## PdAgZn2 (No. 123), Cu substitutional on Pd (Cu_{Pd}), substituted fraction x = 1/8
DFT-PBEsol results
substitution energy: 1.00 eV

## ErMn2Ge2(100) surface (No. 139), slab thickness = 5.8 Å
DFT-r2SCAN results
remark: doubtful: the cell isn't fully relaxed
net moment: 2.16 μB per atom

## PtCuAl(11-20) surface (No. 164), slab thickness = 6.4 Å
DFT-HSE06 results
work function: 4.91 eV

## NaAg3ZrSeS3 (No. 160)
r2SCAN+rVV10 results
energy of formation: -0.87 eV per atom

## MnFe3 (No. 123)
WC results
calculated band gap: 0.00 eV

## TiPd2Zn3(110) surface (No. 99), slab thickness = 9.0 Å
DFT-HSE06 results
remark: doubtful: it includes the strain energy of another functional's geometry
surface energy: 1.16 J/m²

## Ta2NbNi3Al6 (No. 8)
optPBE-vdW results
density of states within about 0.4 eV of the Fermi level: 0.677 states/eV per atom

## MgZn4CdHg4Se4Te6 (P1)
DFT (LDA) results
energy of formation: -0.32 eV per atom